| Compound | Space group | Case | Functional | Result |
|---|---|---|---|---|
| CaMnSe₂ | I4₁/amd, No. 141 | - | r2SCAN+rVV10 | maximum site-projected spin moment 4.472 μB |
| PtSSe₃V | Pm, No. 6 | - | PBE | maximum site-projected spin moment 1.090 μB |
| NiMn | P4/mmm | -0.75% uniaxial strain along [001] | PBEsol | maximum site-projected spin moment 2.689 μB; strain energy 0.336 meV/atom; uniaxial stress (tension positive) -1.399 GPa |
| HfNb2TiO8 | Cmm2 | -1.5% uniaxial strain along [001] | PBEsol | maximum site-projected spin moment 0.297 μB; strain energy 2.363 meV/atom; uniaxial stress (tension positive) -3.972 GPa |